First-principles data

Formula  Symmetry  System  Theory  Remark  Result
Hf5CN4  C2/m  (110) surface, 6.0 Å film  SevenNet-l3i5 (machine-learned potential)  -  surface energy γ 2.3 J/m^2
orthorhombic LiBi3O4At2  Amm2  (110) facet, 5.9 Å thick  HSE06  -  calculated band gap 2.2 eV
Hg2Zn3Te5  R3m  (11-20) surface, 6.6 Å film  HSE06  -  surface energy γ 0.2 J/m^2
Pd3In7  Im-3m  Ni substituting for Pd, 1 in 12  r²SCAN+rVV10  -  electronic density of states near the Fermi level (within about 0.4 eV) 0.218 states/eV per atom
trigonal TaTi2O6  P-31m  -  PBEsol  -  volume 11 Å3/atom
Ga2Al5Sb7  R3m  -  r2SCAN  -  ΔE_f -0.3 eV atom⁻¹
orthorhombic SrZn2Al5  Immm  (100) facet, 10.4 Å thick  vdW-DF3-opt2  -  electronic density of states near the Fermi level (within about 0.2 eV) 0.335 states/eV per atom
β-W-type Nb3In  -  W_Nb center, 1 of 24 replaced  BEEF-vdW  -  electronic density of states near the Fermi level (within about 0.4 eV) 1.306 states/eV per atom
orthorhombic InNiO3  Pnma  (001) facet, 5.1 Å thick  PBEsol  -  calculated band gap 0.2 eV
tetragonal ordered LaCoGe0.5Si0.5  P4mm  neutral Si_i center, supercell of 24 atoms  r2SCAN  -  electronic density of states near the Fermi level (within about 0.4 eV) 0.608 states/eV per atom; spin polarization near the Fermi level 2.55 %; net magnetic moment of the simulation cell (spin only) 4.243 Bohr magnetons; largest local spin magnetic moment μ_spin 1.086 Bohr magnetons
orthorhombic KHS  Cmcm  (100) facet, 9.3 Å thick  SevenNet-l3i5 (machine-learned potential)  -  surface energy γ 0.2 J/m^2
tetragonal Sc2InN3  P4/mmm  neutral V_In center, supercell of 48 atoms  r²SCAN+D3(BJ)-ATM  doubtful  net magnetic moment of the simulation cell (spin only) 0.174 Bohr magnetons; largest local spin magnetic moment μ_spin 0.041 Bohr magnetons